Relaxed structures from a DFT study of randomly placed Zn atoms on Al sites in NiAl (Pm-3m); 25.0 per 100 lattice sites, or 50% of the Al sites

They can include metastable forms, forms that only their symmetry keeps from distorting, and reference structures, such as a clean host or a free molecule. Many lattices were held, and may come from another functional. Learned potentials proposed many of the starting structures, and made any amorphous part.

A periodic cell (53 Al, 106 Ni and 53 Zn atoms), relaxed in PBEsol with the lattice free:
212
Lattice="-0.004 -11.3962 5.6964 2.8533 -5.7023 -11.403 14.2526 2.8532 2.8464" pbc="T T T"
Zn 4.264 -7.119 -9.981
Ni 5.709 -8.551 -8.557
Ni 8.542 -5.714 -8.556
Ni 2.848 -8.574 -8.536
Ni 2.861 -5.702 -8.528
Ni 5.706 -5.718 -8.542
Ni 11.4 -5.689 -8.547
Al 4.286 -12.823 -7.134
Al 4.285 -9.972 -7.121
Zn 7.131 -9.986 -7.123
Al 4.277 -7.126 -7.143
Al 7.136 -7.124 -7.124
Zn 9.988 -7.127 -7.142
Zn 12.823 -7.128 -7.131
Al 4.283 -4.274 -7.135
Zn 7.126 -4.274 -7.138
Al 9.977 -4.279 -7.133
Zn 12.839 -4.275 -7.13
Zn 15.688 -4.268 -7.132
Ni 2.847 -14.242 -5.736
Ni 5.694 -14.241 -5.722
Ni 2.832 -11.397 -5.723
Ni 5.689 -11.407 -5.714
Ni 8.583 -11.409 -5.696
Ni 11.37 -11.39 -5.701
Ni 11.387 -8.566 -5.688
Ni 14.277 -8.559 -5.701
Ni 2.836 -8.538 -5.712
Ni 5.685 -8.534 -5.728
Ni 8.571 -8.55 -5.707
Ni 17.094 -8.529 -5.698
Ni 2.877 -5.722 -5.702
Ni 5.682 -5.704 -5.704
Ni 8.557 -5.701 -5.712
Ni 11.392 -5.699 -5.709
Ni 14.271 -5.706 -5.699
Ni 8.538 -2.851 -5.708
Ni 2.895 -2.835 -5.709
Ni 5.693 -2.841 -5.688
Ni 11.411 -2.85 -5.715
Ni 14.25 -2.847 -5.695
Zn 4.276 -15.668 -4.283
Zn 7.123 -15.668 -4.281
Zn 4.274 -12.818 -4.28
Al 7.119 -12.823 -4.294
Al 9.986 -12.833 -4.274
Zn 12.827 -12.825 -4.281
Zn 4.282 -9.982 -4.27
Zn 7.116 -9.962 -4.285
Al 9.968 -9.975 -4.273
Al 12.826 -9.973 -4.291
Al 15.679 -9.973 -4.282
Al 4.289 -7.139 -4.278
Zn 7.127 -7.133 -4.274
Al 9.974 -7.118 -4.293
Zn 12.832 -7.118 -4.274
Al 15.665 -7.122 -4.282
Zn 1.427 -4.266 -4.291
Al 4.269 -4.277 -4.265
Al 7.141 -4.288 -4.294
Zn 9.988 -4.263 -4.284
Zn 12.817 -4.283 -4.276
Al 15.671 -4.26 -4.293
Zn 9.975 -1.437 -4.288
Al 12.828 -1.431 -4.289
Zn 15.683 -1.419 -4.274
Ni 11.384 -14.252 -2.852
Ni 8.554 -14.226 -2.859
Ni 14.267 -14.247 -2.87
Ni 2.824 -11.413 -2.852
Ni 8.543 -11.42 -2.879
Ni 11.404 -11.378 -2.877
Ni 14.256 -11.365 -2.859
Ni 11.387 -8.559 -2.869
Ni 14.273 -8.574 -2.85
Ni 2.85 -8.53 -2.868
Ni 8.576 -8.54 -2.865
Ni 2.861 -5.715 -2.866
Ni 5.7 -5.688 -2.863
Ni 11.366 -5.716 -2.852
Ni 14.3 -5.69 -2.856
Ni 5.722 -2.864 -2.887
Ni 2.844 -2.844 -2.857
Ni 14.249 -2.845 -2.86
Ni 2.853 -14.23 -2.833
Ni 5.702 -14.222 -2.842
Ni 5.723 -11.42 -2.844
Ni 5.683 -8.535 -2.843
Ni 8.563 -5.691 -2.845
Ni 8.539 -2.866 -2.841
Ni 11.401 -2.826 -2.834
Al 4.278 -12.807 -1.439
Al 7.134 -12.825 -1.429
Zn 9.983 -12.805 -1.422
Zn 12.826 -12.821 -1.442
Zn 15.68 -12.821 -1.426
Zn 1.431 -9.961 -1.416
Zn 4.274 -9.978 -1.428
Zn 7.128 -9.962 -1.433
Zn 9.964 -9.987 -1.429
Al 12.814 -9.968 -1.427
Al 15.69 -9.983 -1.43
Zn 1.421 -7.129 -1.412
Al 4.274 -7.117 -1.427
Zn 7.127 -7.129 -1.428
Al 9.975 -7.136 -1.424
Zn 12.829 -7.12 -1.443
Al 15.676 -7.121 -1.422
Al 1.435 -4.29 -1.441
Zn 4.275 -4.262 -1.431
Al 7.12 -4.275 -1.42
Al 9.986 -4.276 -1.434
Zn 12.827 -4.286 -1.444
Al 15.67 -4.259 -1.42
Al 1.434 -1.424 -1.424
Zn 4.285 -1.433 -1.43
Zn 7.118 -1.415 -1.421
Al 9.964 -1.419 -1.431
Al 12.833 -1.424 -1.428
Ni 2.855 -11.422 -0.009
Ni 5.715 -11.422 0.007
Ni 8.524 -11.394 0.021
Ni 11.42 -11.378 0.015
Ni 14.241 -11.367 0.001
Ni 8.557 -8.559 0.008
Ni 11.404 -8.56 0.007
Ni 14.256 -8.569 -0.006
Ni 2.877 -8.53 0.004
Ni 5.687 -8.532 0.005
Ni 2.863 -5.689 0.015
Ni 5.684 -5.696 0
Ni 8.566 -5.687 -0.037
Ni 11.4 -5.702 -0.011
Ni 14.253 -5.698 -0.008
Ni 2.835 -2.863 0.008
Ni 5.696 -2.854 0.014
Ni 8.563 -2.859 -0.033
Ni 11.407 -2.839 -0.023
Ni 14.238 -2.836 0.002
Ni 2.846 -0.001 -0.014
Ni 5.689 -0.01 0.011
Ni 8.563 -0.007 -0.01
Ni 11.41 -0.016 -0.006
Ni 14.241 -0.009 0.028
Zn 1.406 -12.826 1.418
Al 4.269 -12.81 1.429
Al 7.136 -12.82 1.432
Zn 1.425 -9.971 1.412
Zn 4.268 -9.974 1.423
Al 7.115 -9.959 1.426
Al 9.975 -9.973 1.42
Al 12.823 -9.971 1.432
Al 15.677 -9.972 1.429
Zn 1.413 -7.13 1.411
Al 4.276 -7.129 1.433
Zn 7.139 -7.111 1.412
Zn 9.966 -7.11 1.428
Al 12.824 -7.127 1.407
Al 1.423 -4.273 1.422
Al 4.285 -4.273 1.422
Zn 7.138 -4.272 1.42
Zn 9.973 -4.274 1.426
Al 12.825 -4.272 1.406
Al 4.268 -1.418 1.41
Zn 7.139 -1.425 1.423
Zn 9.969 -1.426 1.427
Al 12.81 -1.42 1.419
Zn 7.126 1.42 1.416
Zn 9.97 1.431 1.421
Al 12.817 1.429 1.421
Ni 5.708 -11.402 2.821
Ni 8.552 -11.385 2.831
Ni 11.402 -11.413 2.837
Ni 14.223 -11.398 2.823
Ni 8.545 -8.553 2.84
Ni 5.709 -8.537 2.838
Ni 11.41 -8.545 2.829
Ni 14.231 -8.545 2.827
Ni 2.838 -5.687 2.833
Ni 5.707 -5.698 2.843
Ni 11.44 -5.696 2.839
Ni 14.204 -5.704 2.842
Ni 5.679 -2.845 2.842
Ni 11.433 -2.848 2.842
Ni 14.223 -2.82 2.842
Ni 11.418 0.001 2.839
Ni 14.255 -0.02 2.817
Ni 2.834 -11.406 2.854
Ni 2.837 -8.544 2.855
Ni 8.531 -5.691 2.871
Ni 8.55 -2.859 2.853
Al 1.427 -9.974 4.27
Zn 4.282 -9.97 4.267
Zn 7.12 -9.978 4.28
Zn 9.978 -9.962 4.277
Zn 12.822 -9.97 4.272
Zn 4.274 -7.115 4.268
Al 7.123 -7.129 4.264
Zn 9.976 -7.113 4.271
Al 12.823 -7.13 4.271
Al 7.124 -4.26 4.265
Zn 9.98 -4.273 4.266
Al 12.826 -4.27 4.268
Al 12.811 -1.409 4.267
Ni 5.706 -8.522 5.703
Ni 8.533 -8.529 5.691
Ni 11.418 -8.531 5.704
Ni 14.239 -8.536 5.724
Ni 11.429 -5.685 5.703
Ni 14.234 -5.698 5.713
Al 12.813 -7.119 7.13
Ni 14.249 -8.54 8.505

A periodic cell (53 Al, 106 Ni and 53 Zn atoms), relaxed in PBEsol with the lattice free:
212
Lattice="-2.8505 5.7083 -11.4071 2.8463 -11.4059 -5.6971 -14.2346 -2.851 -0.0029" pbc="T T T"
Ni -0.008 -5.691 -17.088
Zn -12.805 -7.122 -15.68
Zn -9.972 -7.122 -15.685
Zn -7.133 -7.124 -15.674
Al -4.274 -7.111 -15.68
Al -7.119 -4.284 -15.671
Zn -4.273 -4.264 -15.682
Al -1.429 -4.274 -15.68
Ni -14.239 -5.692 -14.261
Ni -8.55 -5.701 -14.254
Ni -0.013 -5.692 -14.271
Ni -5.704 -2.861 -14.262
Ni -2.842 -2.858 -14.252
Ni -14.243 -2.836 -14.262
Ni -11.383 -2.829 -14.257
Ni -8.545 -2.829 -14.272
Ni -8.56 -8.558 -14.239
Ni -11.375 -8.548 -14.229
Ni -11.395 -5.699 -14.237
Ni -5.675 -5.703 -14.248
Ni -2.867 -5.705 -14.25
Zn -12.824 -9.98 -12.838
Al -9.968 -9.986 -12.827
Zn -12.828 -7.132 -12.839
Al -9.974 -7.112 -12.826
Zn -7.119 -7.124 -12.839
Al -4.273 -7.141 -12.829
Zn -1.415 -7.118 -12.827
Al -12.811 -4.269 -12.841
Zn -9.958 -4.272 -12.836
Zn -7.127 -4.276 -12.829
Al -4.269 -4.266 -12.834
Zn -1.413 -4.276 -12.83
Al -15.648 -1.423 -12.834
Zn -12.814 -1.422 -12.832
Al -9.969 -1.422 -12.819
Zn -7.107 -1.429 -12.829
Zn -4.279 -1.415 -12.834
Zn -1.433 -1.422 -12.826
Al -7.136 1.419 -12.831
Al -4.272 1.436 -12.831
Ni -11.393 -8.552 -11.41
Ni 0.006 -8.558 -11.387
Ni -8.544 -8.547 -11.412
Ni -5.695 -8.531 -11.381
Ni -2.858 -8.543 -11.419
Ni -14.218 -5.692 -11.391
Ni -11.409 -5.686 -11.396
Ni -8.543 -5.699 -11.386
Ni -5.679 -5.712 -11.398
Ni -2.868 -5.703 -11.41
Ni 0.008 -5.695 -11.373
Ni -11.402 -2.859 -11.396
Ni -5.699 -2.857 -11.396
Ni -2.852 -2.866 -11.417
Ni -14.224 -2.837 -11.394
Ni -8.54 -2.849 -11.388
Ni -14.246 -0.012 -11.403
Ni -11.385 0.008 -11.407
Ni -8.54 0.009 -11.395
Ni -5.704 0.035 -11.395
Ni -2.852 0.043 -11.41
Ni -5.719 2.84 -11.406
Ni -2.841 2.821 -11.405
Ni -14.227 2.85 -11.427
Ni -11.399 2.852 -11.427
Ni -8.526 2.855 -11.401
Al -12.812 -9.979 -9.979
Zn -9.964 -9.964 -9.976
Al -7.119 -9.981 -9.987
Zn -4.263 -9.98 -9.977
Al -12.807 -7.122 -9.982
Zn -9.967 -7.136 -9.966
Al -7.129 -7.124 -9.992
Al -4.26 -7.125 -9.977
Zn -1.43 -7.137 -9.976
Al -12.829 -4.271 -9.965
Al -9.968 -4.272 -9.993
Al -7.104 -4.273 -9.981
Zn -4.27 -4.265 -9.967
Al -1.437 -4.273 -9.994
Al -12.799 -1.408 -9.982
Zn -9.97 -1.426 -9.968
Al -7.123 -1.42 -9.984
Zn -4.259 -1.427 -9.982
Zn -1.439 -1.416 -9.99
Zn -15.659 1.434 -9.978
Zn -12.824 1.439 -9.983
Al -9.981 1.43 -9.982
Al -7.119 1.431 -9.967
Al -4.273 1.432 -9.981
Al -1.428 1.426 -9.965
Zn -4.268 4.276 -9.984
Ni -11.395 -11.403 -8.57
Ni -8.525 -11.403 -8.551
Ni -11.411 -8.565 -8.559
Ni 0.01 -8.565 -8.557
Ni -11.392 -5.675 -8.577
Ni -8.527 -5.679 -8.569
Ni -5.704 -5.731 -8.563
Ni -2.845 -5.698 -8.551
Ni -0.004 -5.681 -8.579
Ni -11.391 -2.872 -8.568
Ni -8.539 -2.872 -8.569
Ni -0.024 -2.858 -8.561
Ni -14.234 -2.84 -8.571
Ni -5.72 -2.836 -8.578
Ni -14.224 -0.004 -8.566
Ni -11.401 0.017 -8.558
Ni -8.539 0.016 -8.584
Ni -5.693 0.019 -8.573
Ni -5.702 2.846 -8.559
Ni -2.86 2.829 -8.559
Ni -8.528 2.858 -8.582
Ni -5.707 -11.421 -8.54
Ni -8.503 -8.565 -8.541
Ni -5.709 -8.537 -8.546
Ni -2.866 -8.548 -8.522
Ni -2.814 -2.856 -8.543
Ni -2.854 0.023 -8.549
Zn -9.974 -12.838 -7.122
Al -9.975 -9.977 -7.133
Al -7.116 -9.979 -7.113
Al -4.273 -9.979 -7.138
Al -1.412 -9.969 -7.118
Zn 1.435 -9.981 -7.12
Zn -12.806 -7.12 -7.133
Zn -9.973 -7.124 -7.149
Al -7.129 -7.114 -7.128
Al -4.261 -7.115 -7.123
Zn -1.414 -7.124 -7.122
Zn 1.408 -7.125 -7.119
Zn -12.817 -4.279 -7.119
Al -9.964 -4.279 -7.13
Zn -7.104 -4.266 -7.113
Zn -4.285 -4.262 -7.139
Al -1.426 -4.286 -7.128
Zn -12.812 -1.434 -7.125
Zn -9.967 -1.415 -7.141
Zn -7.125 -1.42 -7.131
Zn -4.277 -1.431 -7.14
Al -1.427 -1.409 -7.129
Zn -9.954 1.432 -7.13
Zn -7.132 1.42 -7.121
Al -4.27 1.429 -7.12
Zn -1.415 1.439 -7.125
Ni -11.386 -11.397 -5.7
Ni -8.545 -11.395 -5.729
Ni -5.685 -11.396 -5.727
Ni -2.848 -11.405 -5.721
Ni -0.013 -11.41 -5.701
Ni -2.877 -8.563 -5.707
Ni 0.009 -8.568 -5.698
Ni -11.382 -8.546 -5.701
Ni -8.537 -8.543 -5.717
Ni -5.679 -8.542 -5.708
Ni -11.367 -5.704 -5.685
Ni -8.553 -5.712 -5.693
Ni -5.682 -5.733 -5.693
Ni -2.857 -5.689 -5.689
Ni -0.013 -5.674 -5.692
Ni -11.372 -2.854 -5.689
Ni -8.563 -2.852 -5.691
Ni -2.836 -2.857 -5.7
Ni -0.028 -2.868 -5.708
Ni -14.247 -2.844 -5.69
Ni -5.684 -2.828 -5.678
Ni -14.237 0.002 -5.685
Ni -11.391 0.002 -5.689
Ni -8.553 -0.009 -5.675
Ni -5.686 -0.006 -5.703
Ni -2.849 0.005 -5.705
Zn -9.96 -9.982 -4.276
Zn -7.125 -9.987 -4.272
Al -12.814 -7.127 -4.291
Al -9.965 -7.143 -4.278
Al -7.114 -7.13 -4.279
Al -4.258 -7.13 -4.26
Zn -1.418 -7.136 -4.273
Zn 1.421 -7.124 -4.276
Zn -12.822 -4.281 -4.281
Al -9.964 -4.278 -4.279
Zn -7.116 -4.274 -4.273
Al -4.285 -4.273 -4.289
Al -1.424 -4.272 -4.275
Al -12.812 -1.422 -4.279
Al -9.968 -1.428 -4.291
Al -7.12 -1.424 -4.287
Al -4.257 -1.407 -4.291
Zn -1.421 -1.429 -4.262
Zn -4.287 1.436 -4.274
Al -1.438 1.415 -4.277
Ni -11.379 -5.712 -2.865
Ni -8.552 -5.718 -2.862
Ni -5.685 -5.723 -2.858
Ni -2.854 -5.667 -2.86
Ni -14.234 -2.83 -2.874
Ni -11.363 -2.849 -2.86
Ni -5.668 -2.82 -2.859
Ni 0.001 -5.665 -2.849
Ni -2.871 -2.872 -2.849
Ni 0.005 -2.888 -2.845
Ni -8.571 -2.832 -2.848
Ni -5.691 -0.022 -2.829
Ni -2.865 0.001 -2.844
Zn -12.819 -4.272 -1.431
Al -9.965 -4.293 -1.415
Zn -7.113 -4.275 -1.444
Al -9.983 -1.426 -1.418
Al -7.119 -1.441 -1.414
Al -4.261 -1.428 -1.425
Zn -1.413 -1.423 -1.425

A periodic cell (53 Al, 106 Ni and 53 Zn atoms), relaxed in PBEsol with the lattice free:
212
Lattice="-0.0036 -5.6967 11.398 -8.5598 8.5379 5.6981 -11.4157 -8.5433 -2.8451" pbc="T T T"
Zn -12.835 -7.105 -1.407
Zn -9.994 -7.12 -1.418
Ni -11.413 -8.568 -0.011
Ni -14.27 -5.695 0.01
Ni -11.409 -5.664 0.023
Ni -8.586 -5.672 0.006
Ni -8.565 -2.84 -0.001
Ni -5.715 -2.845 0.004
Ni -0.03 -0.021 0.006
Zn -12.842 -7.127 1.432
Zn -9.993 -7.117 1.422
Zn -15.697 -4.267 1.42
Al -12.851 -4.267 1.429
Al -9.982 -4.266 1.441
Zn -7.135 -4.28 1.424
Al -4.281 -4.276 1.42
Zn -12.844 -1.421 1.434
Zn -9.999 -1.416 1.436
Al -7.126 -1.434 1.433
Zn -4.276 -1.425 1.414
Al -1.442 -1.425 1.439
Al -4.277 1.415 1.434
Ni -11.414 -5.679 2.841
Ni -11.422 -2.863 2.838
Ni -8.554 -2.85 2.845
Ni -8.552 -0.008 2.844
Ni -5.698 -0.009 2.836
Ni -2.865 -0.002 2.849
Ni -5.703 2.847 2.85
Ni -11.401 -8.556 2.874
Ni -8.573 -8.548 2.853
Ni -14.279 -5.684 2.859
Ni -8.563 -5.694 2.875
Ni -5.703 -5.691 2.881
Ni -14.278 -2.856 2.865
Ni -5.695 -2.86 2.859
Ni -2.874 -2.862 2.856
Ni -17.122 -2.849 2.87
Ni -17.108 -0.009 2.866
Ni -14.265 0.022 2.852
Ni -11.428 0.024 2.866
Ni -8.562 2.849 2.859
Al -12.852 -9.96 4.276
Al -9.978 -9.965 4.277
Zn -12.84 -7.11 4.278
Al -10 -7.109 4.266
Al -7.138 -7.135 4.278
Al -15.699 -4.271 4.279
Zn -12.838 -4.271 4.282
Zn -9.997 -4.259 4.287
Al -7.143 -4.263 4.273
Al -4.287 -4.277 4.276
Al -18.551 -1.428 4.268
Al -15.687 -1.412 4.269
Zn -12.838 -1.428 4.282
Zn -9.988 -1.432 4.269
Zn -7.138 -1.415 4.276
Al -4.282 -1.419 4.275
Zn -1.43 -1.419 4.278
Zn -15.704 1.436 4.288
Al -12.852 1.421 4.284
Al -9.98 1.419 4.262
Zn -7.123 1.408 4.268
Zn -4.284 1.43 4.278
Zn -12.837 4.272 4.263
Zn -9.995 4.261 4.284
Al -7.138 4.268 4.278
Ni -11.424 -11.385 5.683
Ni -11.382 -8.557 5.691
Ni -14.275 -8.535 5.693
Ni -8.598 -8.532 5.698
Ni -14.289 -5.699 5.695
Ni -11.41 -5.7 5.712
Ni -8.562 -5.719 5.674
Ni -5.706 -5.69 5.673
Ni -5.703 -2.862 5.688
Ni -2.858 -2.872 5.701
Ni -17.122 -2.822 5.698
Ni -14.287 -2.845 5.699
Ni -11.419 -2.848 5.723
Ni -8.551 -2.837 5.712
Ni -17.123 -0.037 5.702
Ni -14.289 -0.009 5.699
Ni -11.392 0.014 5.697
Ni -8.573 0.005 5.73
Ni -5.705 -0.004 5.718
Ni -2.863 -0.01 5.708
Ni -14.246 2.848 5.701
Ni -11.422 2.821 5.697
Ni -8.563 2.819 5.689
Ni -5.704 2.851 5.713
Ni -11.4 5.695 5.706
Ni -8.564 5.717 5.697
Zn -12.855 -9.957 7.139
Al -9.993 -9.983 7.127
Al -15.688 -7.12 7.127
Zn -12.838 -7.132 7.118
Al -9.991 -7.112 7.127
Zn -7.131 -7.122 7.125
Zn -4.277 -7.124 7.129
Zn -15.702 -4.277 7.128
Al -12.846 -4.276 7.128
Zn -9.974 -4.278 7.117
Zn -7.148 -4.29 7.132
Al -4.294 -4.272 7.124
Al -1.431 -4.285 7.125
Al -18.564 -1.415 7.125
Al -15.692 -1.432 7.135
Zn -12.842 -1.411 7.125
Al -9.997 -1.436 7.127
Al -7.123 -1.437 7.113
Zn -4.283 -1.432 7.137
Zn -15.699 1.433 7.12
Zn -12.853 1.408 7.13
Al -10 1.43 7.124
Al -7.134 1.433 7.11
Al -4.271 1.408 7.112
Zn -9.976 4.262 7.118
Zn -7.148 4.266 7.125
Ni -11.411 -11.381 8.547
Ni -8.581 -11.384 8.546
Ni -14.271 -2.856 8.538
Ni -11.409 -2.862 8.533
Ni -2.842 -2.881 8.54
Ni -8.559 -2.83 8.546
Ni -8.548 0.004 8.53
Ni -5.734 0.012 8.549
Ni -5.7 2.817 8.54
Ni -14.284 -8.514 8.563
Ni -11.384 -8.539 8.564
Ni -8.593 -8.545 8.558
Ni -5.716 -8.538 8.553
Ni -17.139 -5.713 8.571
Ni -14.276 -5.712 8.561
Ni -11.404 -5.708 8.56
Ni -8.581 -5.724 8.573
Ni -5.694 -5.694 8.557
Ni -2.85 -5.666 8.564
Ni -19.963 -2.868 8.564
Ni -17.148 -2.85 8.55
Ni -5.719 -2.856 8.554
Ni -14.286 -0.003 8.563
Ni -11.397 0.016 8.552
Ni -11.415 2.839 8.572
Ni -8.564 2.821 8.576
Ni -8.55 5.704 8.558
Zn -12.856 -9.976 9.967
Al -9.995 -9.974 9.984
Zn -7.131 -9.979 9.973
Al -15.7 -7.133 9.987
Al -12.844 -7.121 9.974
Al -9.987 -7.128 9.986
Al -7.128 -7.129 9.962
Zn -4.278 -7.131 9.974
Al -18.551 -4.276 9.992
Al -15.683 -4.265 9.963
Zn -12.841 -4.265 9.973
Al -9.989 -4.269 9.971
Zn -7.138 -4.28 9.973
Al -4.291 -4.277 9.975
Al -1.423 -4.261 9.985
Zn -15.694 -1.432 9.986
Zn -12.84 -1.441 9.974
Zn -9.995 -1.428 9.97
Al -7.139 -1.441 9.984
Zn -4.274 -1.425 9.968
Al -12.847 1.407 9.975
Al -9.988 1.403 9.988
Al -7.134 1.418 9.973
Al -9.99 4.279 9.961
Al -7.118 4.269 9.958
Ni -11.414 -8.552 11.397
Ni -14.261 -8.537 11.39
Ni -17.109 -5.69 11.37
Ni -14.282 -5.689 11.393
Ni -11.417 -5.701 11.376
Ni -8.556 -5.727 11.38
Ni -5.714 -5.705 11.4
Ni -2.84 -5.687 11.388
Ni -17.128 -2.868 11.398
Ni -14.279 -2.881 11.415
Ni -11.399 -2.862 11.41
Ni -5.692 -2.867 11.391
Ni -2.874 -2.88 11.394
Ni -8.575 -2.849 11.388
Ni -14.265 0.007 11.384
Ni -11.411 -0.005 11.393
Ni -8.547 -0.002 11.391
Ni -5.721 0.024 11.385
Ni -11.418 2.862 11.375
Ni -8.548 2.857 11.383
Zn -15.699 -7.129 12.826
Zn -18.557 -4.291 12.834
Al -15.704 -4.276 12.835
Al -12.833 -4.276 12.814
Zn -9.978 -4.292 12.822
Zn -7.143 -4.267 12.819
Zn -15.693 -1.422 12.822
Zn -12.848 -1.426 12.823
Al -9.983 -1.434 12.824
Zn -7.127 -1.441 12.818
Zn -4.286 -1.423 12.821
Zn -9.996 1.419 12.819
Al -7.15 1.406 12.835
Ni -14.261 -2.879 14.235
Ni -11.416 -2.876 14.243
Ni -11.396 -0.016 14.242
Ni -5.727 0.001 14.242
Ni -8.58 2.85 14.24
Ni -8.563 -0.016 14.252
Al -9.99 1.406 15.66
Zn -7.129 1.435 15.671
